## monoclinic ZrO2, Ce_{Zr} defect
G0W0@r²SCAN + r²SCAN relaxation energies results
remark: less sure for a partly filled d or f shell; the host's gap may be too narrow; not converged with the cell's size; not checked against measurements
(0/1-) defect level above the top of the valence band: 3.65 eV